Calculated properties

We ran r2SCAN+U on Mg₄Mn₃NiO₈ (space group R-3m) and found that its stabilisation energy of spiral magnetic order with respect to the lowest-energy collinear order is 2.1 meV per magnetic atom, its real-space periodicity of the spiral magnetic order is 10 angstrom, its angular deviation δθ from collinearity for the nearest twisted spin pair in the magnetic spiral is 67 ° and its spin-spiral twist rate q is 374 ° per nm. We ran r2SCAN+rVV10 on FeInIrS₅ (space group P3m1) and found that its E_f is -0.4 eV atom⁻¹. We ran PBEsol on HfIn₂Mo₄S₁₄Ti₂ (space group P312) and found that its B0 is 27 GPa. When a (1 1 -2) slab of BiCs₄InSn₂ (space group C2/c) is calculated with r2SCAN, the specific surface energy is 0.2 J m-2. We ran r2SCAN on a (2 0 1) slab of Fe₄P₂Ta (space group P4₂/mnm) and found that its specific surface energy is 1.7 J m-2. We ran r2SCAN+rVV10 on La2V5Sb3 (space group P4mm) (remark: the magnetic order is undecided) and found that its magnetic moment per atom is 0.1 Bohr magnetons per atom. We ran r2SCAN on LiMnPt₂ (space group P4/mmm) and found that its site magnetic moment (max.) is 4.03 Bohr magnetons, its magnetization is 0.00 T, its Fermi-level spin polarization magnitude is 0.00 % and its energy advantage of parallel spin alignment over the best alternative arrangement is -34.2 meV per magnetic atom. We ran r2SCAN+rVV10 on RuXeF7 (space group P21/c) and found that its site magnetic moment (max.) is 1.55 Bohr magnetons, its magnetization is 0.00 T and its energy advantage of parallel spin alignment over the best alternative arrangement is -2 meV per magnetic atom. We ran r2SCAN on F₆K₄Mg₂O₆OsTa (space group P4/mmm) and found that its mass density is 5.24 g/cm^3, its E_hull (compound itself excluded from the hull) is 20 meV atom⁻¹ and its cohesive energy Ec is 5.13 eV atom⁻¹. When Mo₃N₄ (space group Pbcn) is calculated with r2SCAN, the site magnetic moment (max.) is 0.82 Bohr magnetons, the magnetization is 0.00 T and the Fermi-level spin polarization magnitude is 0.00 %. When Mn₂Pd₃Zr (space group P-3m1) is calculated with r2SCAN, the site magnetic moment (max.) is 4.21 Bohr magnetons, the magnetization is 0.35 T, the Fermi-level spin polarization magnitude is 71 % and the energy advantage of parallel spin alignment over the best alternative arrangement is -126 meV per magnetic atom. We ran r2SCAN on BaMnNi3ZnGaGeAs (space group P4/nmm) and found that its B0 is 75 GPa. We ran r2SCAN on B6O3N4 (space group Fdd2) and found that its cell volume per atom is 10 Å³ per atom. We ran r2SCAN fit to orders, Monte Carlo on Ba₄Fe₂Mn₂Ni₂O₂₁Sm₄Zn₂ (space group P-4m2) (transition: Néel) and found that its antiferromagnetic ordering temperature T_N by total-energy mapping is 100 K. When Co₁₂P₇Zr₂ (space group P-6) is calculated with r2SCAN, the cell volume per atom is 11 Å³ per atom. We ran PBEsol on Co₂LaNi₈Th (space group P6/mmm) and found that its rigidity modulus is 69 GPa and its E-modulus is 183 GPa. We ran r2SCAN on Al₃C₆Mn₂₀ (space group Fm-3m) and found that its rigidity modulus is 78 GPa and its E-modulus is 192 GPa. When a (2 1 1) slab of Mn₂TiW (space group Fm-3m) (non-spin-polarized) is calculated with r2SCAN, the work function φ is 3.9 eV. When Bi₂S₆SnZr (space group P2₁/m) is calculated with r2SCAN+rVV10, the E_f is -0.8 eV atom⁻¹. We ran r2SCAN on Ga₂Mn₃Os₃ (space group P-4m2) and found that its E_f is -0.1 eV atom⁻¹. When chalcopyrite cadmium silicon arsenide is calculated with r2SCAN+rVV10, the magnetic moment per atom is 0.0 Bohr magnetons per atom. We ran r2SCAN+rVV10 on NbPTe3Se (space group Cmmm) and found that its E_f is -0.3 eV atom⁻¹. We ran r2SCAN on AlMn₂Pt (space group Cmcm) and found that its mass density is 9.59 g/cm^3, its E_hull (compound itself excluded from the hull) is -26 meV atom⁻¹, its cohesive energy Ec is 4.59 eV atom⁻¹ and its density of states at the Fermi level is 0.44 per eV per atom. We ran the RPA on formation and cohesion (on r2SCAN's orbitals) on B₂C₂Mg (space group Cmce) and found that its ACFDT-RPA formation energy is -0.26 eV atom⁻¹ and its RPA cohesive energy is 5.61 eV atom⁻¹.